Relaxed structures from a DFT study of interstitial Ti in BiSbTe3 (P2/m)

They can include metastable forms and reference structures, such as a clean host or a free molecule. Learned potentials proposed many of the starting structures, and made any amorphous part.

A periodic cell (Bi20Sb20Te60Ti, charge +4), relaxed in r2SCAN+rVV10:
101
Lattice="10.0357 4.3389 -10.3972 -2.5098 13.0166 10.3928 12.5419 4.3389 10.384" pbc="T T T"
Te 7.596 4.318 -6.689
Te 11.227 6.511 -6.67
Te 6.34 6.521 -3.813
Te 13.85 6.461 -3.753
Te 9.971 4.337 -3.75
Te 9.996 8.692 -3.72
Bi 5.032 4.346 -2.106
Sb 8.776 6.519 -2.069
Sb 8.795 10.874 -2.067
Bi 12.53 8.571 -1.999
Sb 16.202 6.361 -1.915
Te 7.542 4.301 -0.073
Te 3.74 6.501 -0.066
Te 7.537 8.688 -0.072
Te 3.763 2.191 -0.021
Te 11.277 6.498 -0.038
Te 15.024 8.65 0.039
Te 18.818 10.836 0.029
Te 11.303 10.85 -0.007
Te 7.52 12.998 0.011
Te 15.01 13.049 0.039
Sb 6.27 6.524 1.656
Bi 10.031 4.204 1.945
Bi 10.058 8.785 1.926
Sb 6.368 10.929 1.917
Bi 2.457 4.377 1.998
Bi 2.405 8.638 1.978
Sb 13.799 10.836 2.046
Sb 21.32 10.834 2.029
Bi 10.04 13.054 2.018
Sb 6.275 15.192 1.98
Bi 10.04 17.383 2.021
Sb 13.776 6.457 2.054
Bi 17.542 8.633 2.074
Bi 17.536 12.998 2.059
Sb 13.79 15.186 2.061
Te 5.116 4.423 3.633
Te 8.617 6.503 3.645
Te 5.137 8.512 3.615
Te 1.147 6.484 3.734
Te 12.571 8.651 3.677
Te 8.736 10.868 3.716
Te 5.102 12.994 3.657
Te 12.595 13.018 3.71
Te 20.124 12.995 3.696
Te 8.712 15.201 3.721
Te 12.595 17.38 3.687
Te 16.229 6.449 3.754
Te 16.233 10.822 3.773
Te 16.225 15.173 3.77
Ti 6.394 6.578 5.271
Te 11.377 6.505 6.632
Te 11.335 10.808 6.622
Te 3.827 10.901 6.631
Te 3.828 15.188 6.581
Te 11.348 15.151 6.628
Te 18.887 15.225 6.604
Te 7.392 4.467 6.744
Te 3.916 6.5 6.684
Te 7.415 8.635 6.739
Te -0.049 8.703 6.684
Te 14.978 8.683 6.652
Te 7.449 12.996 6.69
Te 14.975 13.017 6.657
Te 14.953 17.346 6.711
Sb 13.778 10.837 8.307
Bi 10.023 12.966 8.306
Bi 17.578 13.037 8.28
Bi 2.483 13.071 8.345
Sb 6.258 15.204 8.3
Bi 10.015 17.306 8.326
Bi 10.11 4.356 8.376
Sb 13.813 6.521 8.38
Bi 10.09 8.604 8.388
Bi 2.527 8.794 8.355
Sb -1.268 10.886 8.356
Sb 13.786 15.144 8.381
Bi 17.534 17.352 8.363
Sb 6.169 10.956 8.491
Sb 6.205 6.471 8.742
Te 1.253 10.853 10.346
Te 12.532 17.347 10.343
Te 12.53 4.335 10.353
Te 12.534 8.672 10.375
Te 8.757 10.82 10.379
Te 4.999 13.022 10.37
Te 12.533 13.002 10.399
Te 8.768 15.154 10.402
Te 16.308 15.158 10.37
Te 16.287 19.525 10.377
Sb 11.261 10.806 12.369
Bi 7.512 12.953 12.403
Sb 11.286 15.106 12.42
Sb 3.812 15.206 12.393
Bi 15.07 17.326 12.383
Te 10.079 12.986 14.077
Te 13.737 15.147 14.124
Te 6.213 15.152 14.131
Te 10.058 17.31 14.07
Te 8.823 15.2 17.025
Te 12.462 17.368 17.062

A periodic cell (Bi10Sb10Te30Ti, charge +4), relaxed in r2SCAN+rVV10:
51
Lattice="-7.5259 8.6777 0.0044 5.0161 4.3389 10.3884 2.5098 8.6777 -10.3928" pbc="T T T"
Sb 1.141 10.9 -8.42
Bi -2.62 13.007 -8.299
Te 0.069 8.704 -6.685
Te 0.052 12.979 -6.656
Te -3.76 15.23 -6.597
Te -1.197 6.438 -3.838
Te -1.153 10.829 -3.781
Te -1.189 15.231 -3.767
Te 2.368 8.63 -3.727
Te -5.079 12.984 -3.708
Te 2.544 12.996 -3.656
Sb 1.22 6.387 -2.071
Bi -2.422 8.61 -2.128
Bi -2.42 13.007 -2.085
Bi -2.597 17.363 -2.115
Sb 1.19 10.651 -1.903
Sb -6.163 10.797 -1.947
Sb 1.154 15.366 -1.922
Bi 5.087 13.026 -1.751
Te -0.043 4.304 -0.069
Te -3.728 10.792 -0.093
Te -3.715 15.235 -0.063
Te -3.736 6.469 0
Te 0.012 8.677 -0.003
Te 0 13.005 0
Te 3.762 15.214 0.048
Te -0.017 17.318 -0.022
Te -7.426 8.682 0.054
Te 3.751 10.79 0.064
Bi 2.59 4.33 1.677
Sb -1.263 6.358 2.038
Bi -4.854 8.594 1.98
Bi 2.645 8.75 2.004
Sb -1.174 10.772 2.01
Bi 2.422 13.026 2.042
Sb -1.247 15.233 1.976
Sb 6.311 10.946 2.112
Te -2.546 12.996 3.644
Te 1.279 2.191 3.712
Te 1.307 6.412 3.746
Te -2.337 8.571 3.694
Te 5.157 8.697 3.708
Te 1.223 10.818 3.761
Te 1.174 15.164 3.795
Ti 2.19 4.261 5.174
Te 3.758 6.357 6.627
Te -3.762 10.96 6.617
Te -0.131 8.747 6.686
Te -0.058 13.01 6.674
Bi 2.474 8.614 8.255
Sb -1.203 10.948 8.425

A periodic cell (Bi20Sb20Te60Ti, charge +4), relaxed in r2SCAN+rVV10:
101
Lattice="10.0357 4.3389 -10.3972 -2.5098 13.0166 10.3928 12.5419 4.3389 10.384" pbc="T T T"
Te 7.62 4.402 -6.682
Te 11.282 6.608 -6.709
Ti 12.429 8.657 -5.195
Te 6.397 6.555 -3.751
Te 13.755 6.657 -3.713
Te 10.163 8.716 -3.659
Te 9.938 4.336 -3.642
Bi 5.043 4.382 -2.112
Sb 8.736 6.39 -1.875
Sb 16.416 6.562 -1.875
Sb 8.757 11.063 -1.927
Bi 12.547 8.671 -1.677
Te 3.803 6.579 -0.064
Te 7.542 13.048 -0.053
Te 3.811 2.167 -0.05
Te 7.518 4.39 -0.024
Te 15.033 13.034 0.029
Te 11.251 6.498 0.09
Te 7.516 8.682 0.072
Te 15.112 8.705 0.08
Te 11.248 10.914 0.08
Bi 2.542 4.402 1.704
Sb 21.278 10.983 1.909
Bi 10.081 17.358 1.93
Sb 6.287 6.669 1.955
Bi 2.556 8.754 1.955
Sb 6.294 10.903 2.017
Bi 17.487 13.032 2.045
Sb 13.823 15.15 1.985
Bi 9.967 4.318 2.122
Sb 13.791 6.481 2.081
Bi 9.999 8.693 2.133
Bi 17.542 8.698 2.116
Sb 13.798 10.847 2.08
Bi 10.017 13.051 2.115
Sb 6.311 15.283 2.126
Te 4.876 4.368 3.702
Te 1.284 6.416 3.731
Te 5.086 8.749 3.679
Te 12.6 8.679 3.746
Te 12.597 13.031 3.733
Te 20.113 13.041 3.667
Te 5.072 13.064 3.701
Te 12.58 17.331 3.709
Te 8.656 6.526 3.793
Te 16.24 6.502 3.79
Te 8.695 10.89 3.808
Te 16.234 10.858 3.801
Te 16.221 15.201 3.773
Te 8.712 15.269 3.778
Te 11.359 6.562 6.614
Te 3.831 10.825 6.646
Te 11.349 10.915 6.616
Te 3.841 15.198 6.616
Te 18.934 15.264 6.613
Te 7.469 4.375 6.736
Te 3.77 6.455 6.703
Te -0.082 8.744 6.727
Te 7.412 8.704 6.727
Te 14.99 8.733 6.661
Te 7.451 13.039 6.724
Te 15.006 13.094 6.691
Te 11.336 15.252 6.674
Te 14.962 17.419 6.731
Bi 10.049 8.723 8.3
Sb 13.799 10.94 8.316
Bi 2.52 13.03 8.304
Bi 17.62 13.102 8.294
Bi 17.569 17.423 8.309
Bi 10.074 4.399 8.357
Sb 6.287 6.468 8.449
Sb 13.788 6.561 8.35
Bi 2.456 8.676 8.401
Sb 6.205 10.834 8.362
Sb -1.284 10.968 8.426
Bi 10.036 13.064 8.369
Sb 6.241 15.175 8.415
Sb 13.754 15.237 8.439
Bi 9.969 17.355 8.423
Te 12.474 8.705 10.334
Te 16.277 19.55 10.339
Te 12.549 4.391 10.378
Te 8.776 6.537 10.404
Te 1.258 10.871 10.409
Te 12.547 13.04 10.392
Te 8.761 15.225 10.398
Te 16.32 15.211 10.404
Te 12.523 17.382 10.408
Te 8.793 10.882 10.458
Te 4.972 13.065 10.469
Sb 11.166 10.855 12.308
Sb 3.727 15.072 12.449
Sb 11.311 15.189 12.361
Bi 15.023 17.371 12.43
Bi 7.488 13.026 12.463
Te 10.095 13.007 14.062
Te 13.736 15.172 14.124
Te 10.076 17.332 14.103
Te 6.149 15.177 14.207
Te 8.864 15.248 17.029
Te 12.482 17.4 17.066

A periodic cell (Bi10Sb10Te30Ti, charge +4), relaxed in r2SCAN+rVV10 with forces of up to 0.10 eV/Å left:
51
Lattice="-7.5259 8.6777 0.0044 5.0161 4.3389 10.3884 2.5098 8.6777 -10.3928" pbc="T T T"
Sb 1.239 10.729 -8.393
Bi -2.417 13.006 -8.33
Te 0.069 8.66 -6.678
Te 0.149 12.928 -6.689
Te -3.722 15.29 -6.669
Te 3.785 10.745 -6.617
Ti -2.393 17.351 -5.255
Te -1.16 6.507 -3.8
Te -1.205 10.872 -3.777
Te 2.585 8.67 -3.668
Te -5.156 12.982 -3.72
Te 2.36 13.108 -3.713
Te -1.295 15.285 -3.744
Te -1.288 19.436 -3.73
Bi -2.418 8.659 -2.068
Sb -6.303 10.741 -2.097
Bi -2.616 12.97 -2.057
Bi 4.905 13.037 -2.05
Sb 1.249 6.42 -1.969
Sb 1.186 10.934 -2.013
Sb 1.274 15.309 -2.016
Bi -2.547 17.367 -1.708
Te -3.749 6.47 -0.064
Te -3.735 10.905 -0.075
Te 7.447 13.001 -0.061
Te 0.018 4.381 0.016
Te 0.002 8.675 -0.008
Te -0.004 12.973 -0.015
Te 3.76 15.185 -0.008
Te 3.732 6.445 0.059
Te 3.744 10.888 0.072
Te 0.07 17.373 0.051
Bi -5.016 8.67 1.689
Sb 6.176 10.892 1.942
Sb -1.21 10.989 1.92
Sb -1.163 6.364 1.956
Bi 2.615 4.357 2.069
Bi 2.425 8.684 2.062
Bi 2.421 13.055 2.112
Sb -1.21 15.288 2.076
Te -2.569 8.684 3.667
Te 5.091 8.694 3.692
Te -2.362 13.053 3.713
Te 1.207 6.466 3.759
Te 1.156 10.847 3.779
Te 1.227 15.239 3.814
Te 3.78 6.458 6.581
Te -0.065 8.697 6.66
Te -0.071 12.989 6.681
Bi 2.614 8.656 8.282
Sb -1.163 10.79 8.42

A periodic cell (Bi20Sb20Te60Ti, charge +4), relaxed in r2SCAN+rVV10:
101
Lattice="10.0357 4.3389 -10.3972 -2.5098 13.0166 10.3928 12.5419 4.3389 10.384" pbc="T T T"
Te 7.597 4.324 -6.666
Te 11.214 6.482 -6.638
Te 13.91 6.55 -3.795
Te 9.982 4.386 -3.701
Te 6.326 6.541 -3.73
Te 9.965 8.708 -3.675
Bi 12.567 8.703 -2.065
Bi 5.036 4.344 -2.032
Sb 8.75 6.528 -1.968
Sb 16.33 6.643 -2.023
Sb 8.884 10.871 -1.927
Te 15.085 8.661 -0.064
Te 11.269 10.847 -0.059
Te 3.797 2.163 0.048
Te 7.544 4.326 -0.013
Te 3.754 6.509 -0.011
Te 11.303 6.501 0.004
Te 7.52 8.687 0.006
Te 7.517 17.333 0.007
Te 7.593 13.017 0.058
Sb 13.759 15.244 1.934
Bi 10.095 4.367 1.968
Sb 6.313 6.485 1.96
Sb 13.824 6.542 1.986
Bi 10.029 8.667 2.026
Sb 21.352 10.768 1.973
Sb 13.843 10.885 2.018
Bi 17.616 13.028 1.988
Bi 9.991 17.329 2.026
Bi 2.503 4.296 2.067
Bi 2.452 8.625 2.097
Bi 17.547 8.701 2.096
Sb 6.278 10.802 2.066
Bi 10.022 13.007 2.099
Sb 6.285 15.164 2.052
Te 5.103 4.299 3.666
Te 8.735 6.471 3.725
Te 5.074 8.63 3.692
Te 12.621 8.689 3.666
Te 16.225 10.897 3.747
Te 5.087 12.996 3.734
Te 12.65 13.017 3.67
Te 20.156 12.968 3.67
Te 16.311 15.27 3.694
Te 12.591 17.335 3.663
Te 1.148 6.457 3.777
Te 16.229 6.531 3.782
Te 8.725 10.814 3.781
Te 8.714 15.169 3.788
Te 3.843 6.522 6.628
Te 11.373 6.454 6.628
Te 11.371 10.832 6.589
Te 3.836 10.856 6.589
Te 7.468 13.034 6.648
Te 3.82 15.214 6.601
Te 11.403 15.198 6.61
Te 7.468 4.384 6.693
Te -0.042 8.688 6.714
Te 7.462 8.683 6.657
Te 14.987 8.663 6.707
Te 14.975 12.976 6.712
Te 18.784 15.301 6.672
Te 15.179 17.352 6.711
Sb 13.772 6.448 8.323
Bi 10.052 8.66 8.272
Sb 6.271 10.861 8.32
Bi 2.524 13.013 8.275
Bi 10.068 13.024 8.274
Sb 6.27 15.223 8.315
Bi 10.096 17.402 8.283
Bi 9.989 4.352 8.43
Sb 6.249 6.565 8.406
Bi 2.57 8.691 8.353
Sb -1.225 10.758 8.447
Sb 13.775 10.821 8.388
Bi 17.505 12.968 8.427
Sb 13.784 15.064 8.441
Bi 17.529 17.336 8.694
Te 8.821 10.805 10.32
Te 4.954 13.009 10.319
Te 12.549 13.038 10.341
Te 8.815 15.221 10.309
Te 8.778 6.512 10.382
Te 5.036 8.693 10.371
Te 12.524 8.676 10.436
Te 1.259 10.845 10.392
Te 12.551 17.337 10.423
Te 16.265 19.563 10.444
Te 16.272 15.15 10.46
Bi 7.531 13.036 12.061
Sb 11.312 10.671 12.334
Sb 3.668 15.15 12.302
Sb 11.333 15.335 12.288
Bi 15.031 17.354 12.498
Te 10.125 17.39 14.047
Te 9.916 13.012 14.054
Te 6.304 15.053 14.106
Te 13.688 15.176 14.146
Ti 7.608 13.012 15.559
Te 8.773 15.111 17.085
Te 12.441 17.337 17.082

A periodic cell (Bi20Sb20Te60Ti, charge +2, atomic moments summing to 1.6 μB), relaxed in r2SCAN+rVV10:
101
Lattice="10.0357 4.3389 -10.3972 -2.5098 13.0166 10.3928 12.5419 4.3389 10.384" pbc="T T T"
Te 7.618 4.344 -6.678
Te 11.255 6.542 -6.632
Te 6.36 6.539 -3.78
Te 9.996 4.352 -3.711
Te 13.866 6.504 -3.735
Te 10.011 8.707 -3.687
Bi 5.047 4.353 -2.077
Sb 8.789 6.523 -2.033
Bi 12.552 8.615 -1.975
Sb 8.809 10.893 -2.031
Sb 16.246 6.463 -1.934
Te 7.563 4.308 -0.062
Te 3.759 6.519 -0.058
Te 7.566 8.723 -0.058
Te 0.022 0.022 0.006
Te 3.787 2.199 -0.002
Te 11.289 6.509 0.006
Te 11.32 10.875 0.008
Te 7.551 13.036 0.017
Te 15.047 8.662 0.07
Te 18.848 10.861 0.054
Te 15.044 13.065 0.059
Sb 6.309 6.539 1.709
Sb 6.371 10.936 1.939
Bi 10.031 4.261 1.998
Bi 2.474 4.39 2.012
Sb 13.799 6.49 2.041
Bi 2.46 8.664 2.004
Bi 10.058 8.764 1.992
Sb 13.821 10.858 2.044
Sb 21.359 10.863 2.034
Bi 10.057 13.063 2.037
Sb 6.305 15.219 2
Sb 13.818 15.204 2.046
Bi 17.561 8.67 2.076
Bi 17.56 13.028 2.073
Bi 10.052 17.4 2.052
Te 5.119 4.391 3.617
Te 5.124 8.609 3.597
Te 8.694 6.514 3.659
Te 12.604 8.675 3.702
Te 8.745 10.884 3.746
Te 5.118 13.017 3.674
Te 12.617 13.034 3.716
Te 20.152 13.025 3.707
Te 12.622 17.392 3.697
Te 1.185 6.513 3.754
Te 16.248 6.483 3.767
Te 16.254 10.849 3.787
Te 8.739 15.216 3.754
Te 16.25 15.198 3.785
Ti 6.274 6.516 5.181
Te 11.382 6.526 6.635
Te 11.349 10.845 6.625
Te 3.839 10.885 6.638
Te 3.851 15.199 6.606
Te 11.364 15.192 6.648
Te 18.905 15.242 6.627
Te 3.877 6.517 6.744
Te -0.028 8.733 6.702
Te 14.996 8.696 6.672
Te 7.476 13.002 6.688
Te 14.992 13.051 6.685
Te 14.987 17.39 6.731
Te 7.439 4.428 6.797
Te 7.439 8.633 6.776
Sb 13.786 10.862 8.342
Bi 10.046 12.999 8.339
Bi 17.591 13.054 8.318
Sb 6.286 15.189 8.344
Bi 10.114 4.379 8.393
Sb 13.815 6.536 8.39
Bi 10.092 8.651 8.377
Bi 2.537 8.777 8.399
Sb -1.249 10.901 8.379
Sb 6.22 10.889 8.43
Bi 2.526 13.065 8.356
Sb 13.799 15.191 8.406
Bi 10.048 17.34 8.368
Bi 17.572 17.383 8.38
Sb 6.262 6.502 8.677
Te 12.555 8.69 10.382
Te 8.781 10.84 10.389
Te 1.272 10.885 10.391
Te 5.03 13.026 10.39
Te 12.552 13.021 10.388
Te 8.792 15.173 10.401
Te 16.33 15.192 10.388
Te 12.555 17.372 10.391
Te 16.315 19.552 10.4
Sb 11.294 10.847 12.382
Bi 7.538 12.989 12.428
Sb 3.839 15.161 12.354
Sb 11.314 15.167 12.405
Bi 15.075 17.361 12.409
Te 10.112 13.007 14.086
Te 6.22 15.165 14.144
Te 13.759 15.174 14.132
Te 10.084 17.32 14.087
Te 8.844 15.219 17.042
Te 12.491 17.386 17.079

A periodic cell (Bi20Sb20Te60Ti, charge +2, atomic moments summing to 1.5 μB), relaxed in r2SCAN+rVV10:
101
Lattice="10.0357 4.3389 -10.3972 -2.5098 13.0166 10.3928 12.5419 4.3389 10.384" pbc="T T T"
Te 7.62 4.354 -6.67
Te 11.258 6.551 -6.619
Te 6.359 6.528 -3.789
Te 9.996 4.341 -3.723
Te 13.869 6.498 -3.744
Te 10.011 8.695 -3.698
Bi 5.047 4.353 -2.078
Sb 8.792 6.522 -2.04
Bi 12.553 8.612 -1.974
Sb 8.808 10.893 -2.043
Sb 16.242 6.451 -1.939
Te 7.562 4.317 -0.062
Te 3.756 6.52 -0.057
Te 7.564 8.721 -0.058
Te 0.023 0.023 0.005
Te 3.786 2.201 -0.001
Te 11.291 6.508 0.004
Te 11.316 10.874 0.008
Te 7.547 13.03 0.02
Te 15.047 8.661 0.068
Te 18.852 10.858 0.054
Te 15.046 13.061 0.061
Sb 6.307 6.548 1.712
Sb 6.368 10.939 1.939
Bi 10.038 4.26 2.004
Bi 2.467 4.395 2.016
Sb 13.802 6.489 2.049
Bi 2.457 8.669 2.006
Bi 10.056 8.77 1.987
Sb 13.819 10.86 2.047
Sb 21.36 10.86 2.043
Bi 10.054 13.059 2.043
Sb 6.303 15.218 2.002
Bi 17.562 8.669 2.083
Bi 17.562 13.028 2.077
Sb 13.817 15.201 2.052
Bi 10.053 17.4 2.056
Te 5.114 4.412 3.613
Te 5.126 8.627 3.606
Te 8.7 6.525 3.663
Te 12.601 8.688 3.707
Te 5.118 13.033 3.677
Te 12.617 13.045 3.728
Te 20.16 13.041 3.714
Te 12.635 17.408 3.706
Te 1.177 6.532 3.759
Te 16.251 6.492 3.78
Te 8.735 10.886 3.75
Te 16.254 10.859 3.796
Te 8.735 15.225 3.76
Te 16.249 15.21 3.792
Ti 6.28 6.521 5.188
Te 11.389 6.511 6.632
Te 11.348 10.832 6.617
Te 3.834 10.874 6.63
Te 3.851 15.186 6.6
Te 11.366 15.181 6.638
Te 18.905 15.232 6.613
Te 3.873 6.513 6.736
Te -0.028 8.717 6.695
Te 14.991 8.681 6.667
Te 7.465 12.988 6.684
Te 14.993 13.033 6.675
Te 14.983 17.37 6.722
Te 7.443 4.414 6.786
Te 7.451 8.624 6.779
Sb 13.788 10.864 8.336
Bi 10.046 13 8.337
Bi 17.592 13.054 8.309
Sb 6.284 15.195 8.339
Bi 10.116 4.373 8.391
Sb 13.822 6.535 8.393
Bi 10.1 8.646 8.377
Bi 2.532 8.779 8.395
Sb -1.246 10.901 8.378
Sb 6.213 10.888 8.419
Bi 2.526 13.069 8.362
Sb 13.799 15.184 8.398
Bi 10.048 17.342 8.359
Bi 17.57 17.38 8.375
Sb 6.264 6.494 8.677
Te 12.555 8.691 10.384
Te 8.781 10.84 10.394
Te 1.269 10.883 10.394
Te 5.032 13.029 10.392
Te 12.549 13.02 10.389
Te 8.794 15.175 10.398
Te 16.326 15.189 10.384
Te 12.553 17.37 10.382
Te 16.316 19.55 10.399
Sb 11.287 10.851 12.383
Bi 7.537 12.989 12.427
Sb 3.846 15.167 12.366
Sb 11.311 15.162 12.408
Bi 15.072 17.36 12.409
Te 10.114 13.028 14.094
Te 13.753 15.188 14.138
Te 10.089 17.337 14.096
Te 6.223 15.178 14.158
Te 8.852 15.209 17.036
Te 12.49 17.368 17.077

A periodic cell (Bi20Sb20Te60Ti, charge +2, atomic moments summing to 1.5 μB), relaxed in r2SCAN+rVV10:
101
Lattice="10.0357 4.3389 -10.3972 -2.5098 13.0166 10.3928 12.5419 4.3389 10.384" pbc="T T T"
Te 7.594 4.334 -6.672
Te 11.219 6.49 -6.633
Te 13.902 6.553 -3.779
Te 9.977 4.379 -3.698
Te 6.325 6.537 -3.733
Te 9.955 8.71 -3.676
Bi 12.557 8.702 -2.05
Bi 5.028 4.34 -2.028
Sb 8.755 6.522 -1.979
Sb 16.312 6.592 -1.989
Sb 8.826 10.878 -1.954
Te 3.771 2.16 0.012
Te 7.535 4.328 -0.012
Te 3.752 6.504 0.001
Te 11.301 6.512 -0.008
Te 7.518 8.688 0.007
Te 15.071 8.681 -0.03
Te 11.281 10.855 -0.018
Te 11.288 15.185 -0.005
Te 7.515 17.337 0.002
Te 7.579 13.019 0.068
Bi 2.495 4.313 2.044
Bi 10.078 4.364 1.972
Sb 6.298 6.493 1.974
Sb 13.82 6.529 1.981
Bi 10.024 8.675 2.023
Sb 6.284 10.821 2.045
Sb 21.341 10.81 1.986
Sb 13.82 10.874 2.006
Bi 17.596 13.005 1.982
Sb 6.286 15.183 2.046
Sb 13.772 15.228 1.957
Bi 10.004 17.346 2.032
Bi 2.462 8.637 2.078
Bi 17.539 8.706 2.085
Bi 10.04 13.018 2.089
Te 5.097 4.306 3.67
Te 8.728 6.478 3.728
Te 5.075 8.636 3.692
Te 12.617 8.677 3.672
Te 5.082 13.002 3.722
Te 12.647 13.024 3.691
Te 20.136 12.987 3.679
Te 16.294 15.23 3.671
Te 12.605 17.344 3.683
Te 1.15 6.462 3.773
Te 16.226 6.523 3.774
Te 8.725 10.826 3.776
Te 16.227 10.893 3.758
Te 8.719 15.185 3.786
Te 3.833 6.526 6.627
Te 11.367 6.46 6.62
Te 3.824 10.847 6.6
Te 11.369 10.833 6.604
Te 3.818 15.205 6.612
Te 11.39 15.198 6.621
Te 7.457 4.367 6.699
Te -0.062 8.688 6.703
Te 7.458 8.681 6.666
Te 14.979 8.676 6.706
Te 7.461 13.03 6.664
Te 14.975 12.998 6.712
Te 18.818 15.251 6.709
Te 15.099 17.358 6.753
Bi 10.056 8.647 8.291
Sb 6.257 10.848 8.34
Bi 2.503 13.013 8.297
Bi 10.057 13.014 8.3
Sb 6.26 15.21 8.343
Bi 10.081 17.394 8.309
Bi 9.997 4.349 8.398
Sb 6.252 6.544 8.391
Sb 13.774 6.48 8.372
Bi 2.538 8.686 8.355
Sb -1.232 10.802 8.429
Sb 13.775 10.825 8.397
Bi 17.518 12.99 8.406
Sb 13.781 15.106 8.43
Bi 17.552 17.348 8.658
Te 8.812 10.8 10.318
Te 4.963 13.013 10.32
Te 8.81 15.222 10.312
Te 8.779 6.508 10.387
Te 5.027 8.695 10.383
Te 12.523 8.673 10.408
Te 12.535 13.021 10.369
Te 12.551 17.351 10.402
Te 16.275 15.148 10.46
Te 16.273 19.57 10.452
Bi 7.534 13.023 12.109
Sb 3.716 15.155 12.341
Sb 11.304 15.266 12.34
Sb 11.283 10.761 12.366
Bi 15.028 17.357 12.471
Te 9.986 13.013 14.016
Te 6.266 15.121 14.06
Te 13.695 15.173 14.148
Te 10.109 17.374 14.058
Ti 7.525 13.018 15.58
Te 8.789 15.142 17.097
Te 12.436 17.346 17.081

A periodic cell (Bi10Sb10Te30Ti, charge +2, atomic moments summing to 1.5 μB), relaxed in r2SCAN+rVV10 with forces of up to 0.20 eV/Å left:
51
Lattice="-7.5259 8.6777 0.0044 5.0161 4.3389 10.3884 2.5098 8.6777 -10.3928" pbc="T T T"
Bi -2.464 12.984 -8.541
Sb 1.33 10.761 -8.416
Te 0.161 8.598 -6.706
Te 3.75 10.815 -6.652
Te 0.12 12.981 -6.719
Te -3.794 15.226 -6.589
Ti -2.41 12.987 -5.394
Te -1.171 6.495 -3.753
Te -1.198 15.135 -3.756
Te 2.395 8.747 -3.681
Te -1.201 10.869 -3.737
Te -4.979 13.007 -3.696
Te 2.468 13.006 -3.71
Bi 5.129 12.976 -2.088
Sb 1.253 6.556 -1.975
Bi -2.537 8.617 -2.047
Sb -6.229 10.778 -1.978
Sb 1.329 10.923 -1.98
Sb 1.319 15.13 -1.987
Bi -2.539 17.341 -2.041
Bi -2.476 13.007 -1.869
Te 0.037 4.311 -0.017
Te -3.711 6.507 -0.021
Te 0.033 8.629 -0.004
Te -7.47 8.68 -0.018
Te -3.74 10.805 0.024
Te 3.801 10.823 -0.03
Te 3.786 15.146 -0.019
Te -3.736 15.2 0.039
Te -0.01 17.308 -0.025
Te 0.05 13.017 0.062
Bi 2.491 4.337 2.034
Sb -1.171 6.606 1.958
Bi -4.915 8.689 2.03
Sb 6.319 10.773 1.979
Sb -1.255 15.211 1.962
Bi 2.513 8.694 2.071
Sb -1.19 10.919 2.06
Bi 2.582 12.996 2.053
Te -2.359 8.672 3.707
Te 5.141 8.669 3.698
Te -2.408 13.008 3.697
Te 1.236 6.505 3.765
Te 1.249 10.849 3.797
Te 1.223 15.123 3.773
Te 3.871 6.484 6.599
Te -3.687 10.798 6.606
Te -0.054 8.631 6.701
Te -0.089 12.957 6.687
Bi 2.6 8.628 8.329
Sb -1.241 10.769 8.358

A periodic cell (Bi10Sb10Te30Ti, atomic moments summing to 1.5 μB), relaxed in r2SCAN+rVV10 with forces of up to 0.10 eV/Å left:
51
Lattice="-7.5259 8.6777 0.0044 5.0161 4.3389 10.3884 2.5098 8.6777 -10.3928" pbc="T T T"
Sb 1.286 10.783 -8.47
Bi -2.464 13.117 -8.374
Te 0.103 8.633 -6.718
Te 3.699 10.823 -6.659
Te 0.157 13.027 -6.715
Te -3.804 15.27 -6.581
Ti -2.451 12.93 -5.478
Te -1.2 6.496 -3.759
Te -1.241 10.94 -3.779
Te -1.255 15.151 -3.774
Te 2.393 8.747 -3.676
Te -5.011 13.013 -3.722
Te 2.478 13.05 -3.7
Sb 1.24 6.596 -1.965
Bi -2.573 8.573 -2.03
Sb -6.244 10.782 -2.014
Sb 1.279 10.905 -2.008
Bi 5.07 13.045 -2.028
Sb 1.249 15.116 -1.993
Bi -2.524 17.379 -1.974
Bi -2.503 12.997 -1.911
Te 0.022 8.672 -0.075
Te 0.012 4.315 -0.027
Te 3.765 6.524 0.04
Te -3.71 6.562 -0.05
Te -7.487 8.708 -0.001
Te -3.747 10.819 0.009
Te 3.768 10.853 -0.036
Te 0.011 13.024 0.047
Te 3.723 15.177 0.007
Te -0.023 17.295 0.04
Sb 6.252 10.803 1.945
Bi 2.491 4.342 2.018
Sb -1.214 6.599 1.952
Bi -4.966 8.719 2.03
Bi 2.476 8.686 2.022
Sb -1.234 10.903 2.041
Sb -1.215 15.224 2.003
Bi 2.493 13.049 2.108
Te -2.4 8.637 3.708
Te 5.103 8.695 3.672
Te -2.458 12.937 3.701
Te 1.22 6.51 3.751
Te 1.207 10.815 3.784
Te 1.121 14.99 3.949
Te 3.845 6.514 6.598
Te -3.727 10.834 6.641
Te -0.092 8.685 6.709
Te -0.122 12.931 6.678
Bi 2.552 8.644 8.361
Sb -1.293 10.768 8.367

A periodic cell (Bi10Sb10Te30Ti, atomic moments summing to 1.4 μB), relaxed in r2SCAN+rVV10:
51
Lattice="-7.5259 8.6777 0.0044 5.0161 4.3389 10.3884 2.5098 8.6777 -10.3928" pbc="T T T"
Te -5.002 17.332 -10.369
Sb 1.285 10.853 -8.413
Bi -2.483 13.044 -8.416
Te 0.111 8.635 -6.748
Te 0.104 13.005 -6.737
Te 3.673 10.829 -6.586
Te -3.806 15.102 -6.6
Te -1.114 10.917 -3.861
Te -1.14 6.436 -3.847
Te -1.215 15.155 -3.762
Te 2.436 8.683 -3.707
Te 2.448 13.006 -3.709
Te -5.065 13.074 -3.727
Bi -2.207 8.676 -2.202
Sb -6.431 11.084 -2.071
Sb 1.3 6.526 -1.983
Sb 1.283 10.856 -1.997
Bi -2.489 12.957 -2.035
Bi 5.052 12.977 -2.048
Sb 1.226 15.105 -2.002
Bi -2.512 17.297 -2.031
Ti -5.098 8.67 -1.516
Te -3.757 6.562 -0.051
Te 3.782 15.17 -0.051
Te -0.032 4.374 -0.008
Te 0.06 8.664 -0.002
Te -3.773 10.769 0.014
Te 3.8 10.825 -0.013
Te -0.007 12.971 -0.01
Te -3.755 15.118 0.003
Te -0.064 17.198 0.071
Bi 2.524 4.312 2.028
Sb -1.224 6.522 1.965
Bi 2.505 8.676 2.022
Sb -1.28 10.848 2.041
Sb 6.312 10.816 1.96
Bi 2.512 13.011 1.989
Sb -1.204 15.231 1.973
Bi -5.037 8.672 2.205
Te 1.214 6.487 3.737
Te -2.42 8.605 3.738
Te 5.145 8.637 3.654
Te 1.224 10.829 3.747
Te -2.5 12.858 3.72
Te 1.278 15.236 3.676
Te 0.045 13.2 6.336
Te 3.746 6.497 6.563
Te -0.091 8.662 6.645
Te -3.751 10.796 6.596
Bi 2.482 8.69 8.314
Sb -1.413 10.567 8.369
